Calculated properties

adsorbate-free W(110) against non-crystalline Si3N4 with 4.3 NH2 and 4.3 NH per square nanometre, initial uptake of bis(tert-butylimido)bis(dimethylamido)molybdenum after the inhibitor trimethoxy(propyl)silane (100 Pa; a full layer wherever it stays), precursor at 10 Pa; transition-state theory on rev-vdW-DF2//r2SCAN+rVV10 (no better than guessing on published processes) (remark: this method missed its lab check on sticking probabilities; first steps on ideal surfaces, not a film's selectivity; one patch of a glass that a learned potential made; the limits are for a further step that takes 1 s or no time; the slab has a lower form; this approach missed its lab check on selectivity); lower limit of log10 of the uptake rate on W(110) over that on Si3N4 (150 °C): -32.1; upper limit of log10 of the uptake rate on W(110) over that on Si3N4 (150 °C): -26.8